orthorhombic rhodium silicide (RhSi) (Pnma), interstitial In atom by optB86b-vdW on r2SCAN geometries (remark: not checked against measurements; it pushes an atom of Si off its site) → E_sol(In) vs. bulk In 3.66 eV
SiH₂Cl₂ on a Si(100)-(2×1) slab whose dimer atoms each carry one Br, coverage 0.85 × 10¹⁴ cm⁻², molecular state by rev-vdW-DF2//r2SCAN+rVV10 (remark: not checked against measurements) → adsorption energy (negative if bound) -0.24 eV
the third intermediate in the aqueous cleavage of the Si-O bond of SiF3-OSiH3 (a cluster model of SiO2) by H3PO4, 6 further explicit waters, etchant at 1 mol/L, associative path; at this point: adduct by B3LYP-D4/C-PCM → Si(central)–O(leaving) bond length 1.894 angstrom
MgO(111) pre-hydroxylated to 13.1 bridging OH/nm², with 13.1 OH/nm² subsequently displaced by F, 0.92 nm² surface cell by r2SCAN+rVV10 → Ev of the slab's upper half relative to E_vac -8.11 eV
glassy InGaZnO₄, reaction Zn-O + H2 → Zn-H + H-O of one molecule with one Zn-O bond, attack at Zn in 5-fold O coordination, breaking a typical 2.05 Å bond to O, which has 2 In and 2 Zn nearest neighbors and bond angles of 94°, 101° and 118° with that bond by rev-vdW-DF2 on r2SCAN+rVV10 geometries (remark: not checked against measurements; a learned potential made the glass; the search is unsure in glasses with a metal) → E(pre-reaction complex) − E(empty glass) − E(free molecule) 1.26 eV
gas-phase dissociative ionization e⁻ + Ni(vtms)(CO)3 → Ni(vtms)(CO)2⁺ + CO + 2 e⁻, vtms: vinyltrimethylsilane by B2GP-PLYP-D3(BJ)//ωB97X-D3(BJ) (remark: not checked against measurements; the double hybrid and the other functionals disagree) → thermodynamic energy threshold E_thr at 0 K 10.18 eV
4H-silicon carbide (P6₃mc), Mg substitutional on Si complexed with an interstitial F atom, at the k site of Si, total magnetic moment 1 μ_B for q = 0 and 0 μ_B for q = -1 by DD-r2SCAN (remark: such values missed their lab check) → lattice relaxation energy in charge state 0, starting from the relaxed structure of charge state -1 0.46 eV, lattice relaxation energy in charge state -1, starting from the relaxed structure of charge state 0 0.52 eV
interfacial Si dangling bond (O₂Si back-bonds) at the Si(110)/SiO₂ interface, 1.4 Å into the amorphous SiO2 from interface 1, total charge 0, reaction: among the atoms of Si• + H2S, a step that breaks S-H and forms Si-H by LC-ωPBE + transition-state theory with a kT/h prefactor (remark: one path at one site in one model; a more direct path may be much lower; the reactants have a lower arrangement; not checked against measurements) → order of magnitude, log10(k/s⁻¹), of the forward rate with zero-point vibrational energy correction at 125 °C 10.1, order of magnitude, log10(k/s⁻¹), of the forward rate with zero-point vibrational energy correction at 400 °C 11.5
Ge dangling bond (backed by two Si and one Ge) with N in place of the Ge near the interface of SiO2 on relaxed Si0.5Ge0.5(001), z = 0.9 Å into Si₀.₅Ge₀.₅, with z = 0 at interface 1 by HSE (remark: one site in one model; not checked against measurements) → passivation reaction energy (negative if exothermic) exchanging atoms with N2 molecules and Ge (Fermi level at mid-gap of Si0.5Ge0.5) -0.34 eV
cubic boron arsenide (BAs) (F4̄3m), As solute atom at an B lattice site, coherent TB on (111),, rotational twin, defect charge q = 0 by HSE06 on r2SCAN geometries (VASP) (remark: not checked against measurements) → segregation energy at the site closest to the fault plane (negative = bound) 0.076 eV, segregation energy at the lowest-energy site near the fault (negative = bound) -0.255 eV
*CHCCHCHCHCCH → *CHCCHCHCHCC + *H over Rh(100) by harmonic transition-state theory on RPBE//rev-vdW-DF2 → log10 of the forward rate constant in s⁻¹ at 200 °C 4.5, log10 of the forward rate constant in s⁻¹ at 300 °C 6.0, log10 of the forward rate constant in s⁻¹ at 400 °C 7.2, common logarithm of the rate constant of the back reaction in s⁻¹ per site, at 300 °C and unit coverages 7.3
hexagonal ruthenium (Ru) (P6₃/mmc), interstitial C paired with interstitial N, pair at 4.29 Å in a cell of 96 lattice sites, no bridging host atoms, 6 Ru in the first shell of C, 6 in that of N by PBEsol on rescaled r2SCAN geometries (remark: not checked against measurements; may not be converged with the k-mesh) → binding energy (positive for attraction) 0.017 eV